With r2SCAN meta-GGA, we obtain for Cu replacing Zn at a full screw dislocation in SeZn (space group F-43m, no. 216) (Burgers vector 1/2⟨110⟩, line along ⟨110⟩, lowest core structure found, one defect per 16.0 Å of line) a nearest-neighbor distance of Cu at the dislocation core, charge state -1 of 2.31 Å, a Loewdin partial charge of the copper atom at the dislocation core, for overall defect charge -1 of 0.59 e, a core-centre distance of the minimum-energy site, charge -1 of 1.4 Å and a ΔV/V (Voronoi) of its most favorable site in the clean core (q = -1) of 11.8 %. With DFT (PBEsol), we obtain for Cu on Au's site at the 1/2⟨110⟩ 60° dislocation in Au (space group Fm-3m) (Burgers vector 1/2⟨110⟩, line along ⟨110⟩, glide plane (111), one defect per 8.7 Å of line) a bulk value of the shortest Cu bond length of 2.83 Å and a Löwdin charge of Cu in the bulk of 0.36 e. Calculations on Cu substituting for Zr at an ⟨a⟩-type edge dislocation on the prismatic plane in Zr (space group P63/mmc, no. 194) (Burgers vector 1/3⟨11-20⟩, line along [0001], glide plane (1-100), one defect per 10.2 Å of line) with DFT (PBEsol) yield a bulk value of the shortest Cu bond length of 3.07 Å and a Löwdin charge of Cu in the bulk of 0.56 e. Calculations on Cu_i at the In-terminated core of the 30° Shockley partial in InP (space group F-43m, no. 216) (Burgers vector 1/6⟨112⟩, line along ⟨110⟩, glide plane (111), core structure: glide set, with its core atoms paired along the line, one defect per 16.7 Å of line) with r2SCAN meta-GGA yield a d_min(Cu–X) in bulk, X = any neighboring atom, charge state +1 of 2.38 Å and a net charge on the copper atom from Löwdin population analysis, for the bulk defect with total charge +1 of 0.81 e.